DFT results

We ran a photodiode's simulation (drift-diffusion, with HSE06's gap and AMSET on r2SCAN's bands) on AgZn2BO4 (I-42m) and found that its bandwidth (BW) as a photodiode is 6.02 GHz, its η × f_3dB is 6.02 GHz, its saturation current density J_sat is 337.1 A/cm² and its quantum efficiency at a wavelength of 355 nm is 100 %.
When ZnGa₂GeN₄ (I-42m) is calculated with a photodiode's simulation (drift-diffusion, with HSE06's gap and carriers and r2SCAN's spectrum) (remark: for evenly absorbed light, since the calculation absorbs none), the bandwidth (BW) as a photodiode is 54.30 GHz and the saturation current density J_sat is 23099.7 A/cm².
When Sb₂S₃ (Pnma) is calculated with a photodiode's simulation (drift-diffusion, with HSE06's gap and AMSET on r2SCAN's bands), the bandwidth (BW) as a photodiode is 5.96 GHz, the η × f_3dB is 5.96 GHz and the saturation current density J_sat is 4846.2 A/cm².
When YInSe3 (Pnma) (wavelength: 670, thickness: 2000, diameter: 20, bias: 3, gap: HSE06, bands: semilocal, shift: 0.5) is calculated with a photodiode's simulation (drift-diffusion from r2SCAN+rVV10 and HSE06, with an input set by hand) (remark: with an input set by hand), the bandwidth (BW) as a photodiode is 0.54 GHz, the quantum efficiency at a wavelength of 670 nm is 20 %, the η × f_3dB is 0.11 GHz and the saturation current density J_sat is 188.5 A/cm².
When NaBaTeF (P4/nmm) is calculated with a photodiode's simulation (drift-diffusion, with HSE06's gap and AMSET on r2SCAN's bands), the bandwidth (BW) as a photodiode is 0.46 GHz, the η × f_3dB is 0.44 GHz, the saturation current density J_sat is 63.1 A/cm² and the quantum efficiency at a wavelength of 355 nm is 94 %.